Q: What does harmonic transition-state theory on optB88-vdW//rev-vdW-DF2 give for the reaction CCHCHCCCHCHC* → CHCHCCCHCHC* + C* on Ir(100) (remark: the same calculation in rev-vdW-DF2 missed its lab check on barriers)?
A: The log10 of the forward rate constant in s⁻¹ (200 °C) is -1.5, the log10 of the forward rate constant in s⁻¹ (300 °C) is 1.2, the log10 of the forward rate constant in s⁻¹ (400 °C) is 3.0 and the log10 of the backward rate constant in s⁻¹ (300 °C, per site at unit coverages) is -2.8.

Q: What does HSE06 ΔSCF on r2SCAN geometries give for an In atom (with a share of the trapped electrons; neighbours O at 2.09, 2.09, 2.14 and 2.63 Å; nearest metal In at 2.88 Å; 2.19 Å from the defect) at an O vacancy (charge 0; the missing O was bonded to 4 In; nearest metals In at 1.7 Å, In at 2.2 Å, In at 2.3 Å, In at 2.6 Å and In at 3.8 Å) in non-crystalline In₂O₃ (remark: not checked against measurements; a learned potential made the glass; it may ionize in a larger cell; includes a lasting rearrangement of the glass)?
A: The core-level In 3d binding-energy shift (relative to its element's mean in the defect-free film) is -0.42 eV.

Q: What does r2SCAN molecular dynamics give for the recoil ejection of HfCl from the surface of amorphous HfO2 with 6.7 OH per nm², then modified (added HCl: 0.8 per nm²) (kick along the outward normal to the group HfCl as a whole, which has 6 Hf-O bonds to the surface and whose Hf lies 3.26 Å below the highest atom, 1.19 nm² cell at 0 K, one trajectory after a recoil of 20.41 eV, the departing fragment being the kicked atoms with any ligands that hung on them, less any that have broken away) (remark: may be off, as the trajectory didn't conserve energy well; a learned potential made the glass)?
A: The rise of the departing fragment (at 328.33 fs) is 6.51 Å.

Q: What does rev-vdW-DF2 give for the band of the O-H stretch of weakly hydrogen-bonded OH bonded to Ga and In (one mode per cell) at the reacting site before the step O-H* + O-SiH3* → (O)2SiH2* + H2 (earlier: SiH3(NiPr2) binds at O-H and loses NiPr2 as HNiPr2) on amorphous InGaZnO₄ with a surface OH density of 6.9 nm⁻² (1.2 nm² cell) (remark: such values missed their lab check in r2SCAN+rVV10; one small patch, and a learned potential made the glass)?
A: The harmonic wavenumber is 3545 cm-1.

Q: What does harmonic transition-state theory on r2SCAN+rVV10//rev-vdW-DF2 give for the reaction Rh(MeCp)(chd)* + O* → Rh(chd)* + cyclo[C(CH3)(O)CHCHCHCH]* on Rh(100) (chd: 1,3-cyclohexadiene) (remark: the same calculation in rev-vdW-DF2 missed its lab check on barriers; an adsorbed state has a lower form, perhaps behind a barrier; the path may rise further; only an estimate, as no saddle converged)?
A: The log10 of the forward rate constant in s⁻¹ (200 °C, per site at unit coverages) is 6.5, the log10 of the forward rate constant in s⁻¹ (300 °C, per site at unit coverages) is 7.4 and the log10 of the forward rate constant in s⁻¹ (400 °C, per site at unit coverages) is 8.1.

Q: What does r2SCAN on HSE06 geometries give for Ga on Si's site next to S on O's site in alpha-quartz SiO2 [P3221] (charge +2, spin 1/2, about C1 symmetry, nucleus: O with 2 Si at 1.60 to 1.64 Å, 2.99 Å from the atom with the most spin)?
A: The quadrupole coupling eQVzz/h of ¹⁷O is -5.45 MHz and the net spin on the atom (in its Voronoi cell) is 0.015 electrons.

Q: What does PBEsol on r2SCAN geometries give for Sc on Hf's site in HfB2 [P6/mmm] (remark: not checked against measurements; may not be converged with the cell's size)?
A: The solution energy (against bulk Sc and bulk Hf) is -0.01 eV.

Task: estimate the LAK on r2SCAN geometries result for an O atom (bonded to 1 In and 2 Ga; 3.99 Å from the defect) at an O vacancy with one H 4.3 Å away (charge +1; as H on metal; the missing O was bonded to 1 In and 2 Ga; the metals nearest to the vacant site are Ga at 1.9 Å, In at 2.0 Å, Ga at 2.3 Å, In at 2.9 Å and Ga at 3.5 Å) in a-In-Ga-O (cation ratio In:Ga = 1:2) (remark: such values missed their lab check; a learned potential made the glass).
Answer: quadrupole coupling C_Q of ¹⁷O 3.62 MHz

Q: What does rev-vdW-DF2 give for c-C(CH₂CH₃)CH₂CH₂CHCH on RuAl(110) with mixed Al/Ru termination (remark: this method missed its lab check)?
A: The formation energy (against CH4(g) and H2(g)) is 4.69 eV.

Task: estimate the r2SCAN result for tungsten on Al sites in the RuAl(110) / N-terminated TiN(111) coincidence interface (one solute atom per 1.64 nm², matched at 13:21 surface cells, rotated by 11.3°, TiN strained by 1.7% and -1.2%) (remark: not checked against measurements; an idealized interface, with no sites tried inside the TiN).
Answer: segregation energy from a substitutional site in bulk RuAl (negative if bound) (most stable site) 0.06 eV

Task: estimate the r2SCAN result for osmium diffusing interstitially in ZrSi₂ [Cmcm] (axes c < a < b) (remark: not checked against measurements).
Answer: migration barrier (along [100]) 3.91 eV, upper bound on the migration barrier (within the (010) plane) 3.96 eV, upper bound on the migration barrier (in all three dimensions) 6.27 eV and solution energy at the highest saddle (against bulk Os) 3.46 eV

Task: estimate the r2SCAN result for substitutional iridium on the scandium site in cubic Sc₂O₃ [Ia3̄] (on the 8a site with 6 O neighbours at a mean 2.12 Å).
Answer: Bader charge of the Ir atom (defect charge +3) 2.30 e, Bader charge of the Ir atom (defect charge +2) 2.06 e, Bader charge of the Ir atom (defect charge +1) 1.76 e, Bader charge of the Ir atom (defect charge 0) 1.40 e, Bader charge of the Ir atom (defect charge -3) 0.04 e and Bader charge of the Ir atom (defect charge -4) -0.37 e